Computed values

When the (110) surface of TiNbWAl [P4mm] (4.6 Å film) is calculated with r2SCAN, the average nearest-neighbor distance is 2.642 Å, the film thickness (nucleus to nucleus) is 2.693 Å and the shortest nearest-neighbor distance is 2.574 Å.
We ran rMS-RPBEl on a (100) film of Ta4Ga2C (about 7 Å thick (on the ordered crystal's own axes)) and found that its density of states within about 0.2 eV of the Fermi energy is 0.623 states/eV per atom.